DFT results

Crystal & System & Theory & Remark & Electronic energy of the singlet relative to the triplet [eV] \\
\hline
gaseous Mo(NtBu)2 & name: bis(tert-butylimido)molybdenum & B2GP-PLYP-D3(BJ)//ωB97X-D3(BJ) & the singlet is spin-contaminated, so the true gap may differ much; a ground state's spin is unsure & -0.08 \\
gaseous WCpH2⁻ & triplet, anion of: (cyclopentadienyl)dihydridotungsten & B2GP-PLYP-D3(BJ)//ωB97X-D3(BJ) & the singlet is spin-contaminated, so the true gap may differ much & 0.19 \\
gaseous MoO(NMe2)⁺ & triplet, cation of: (dimethylamido)oxomolybdenum & ωB97M-V//ωB97X-D3(BJ) & the singlet is spin-contaminated, so the true gap may differ much & 0.23 \\
gaseous CuBr2⁺ & triplet, cation of: copper dibromide & B2GP-PLYP-D3(BJ)//ωB97X-D3(BJ) & the singlet is spin-contaminated, so the true gap is probably about twice this; a ground state's spin is unsure & 0.02 \\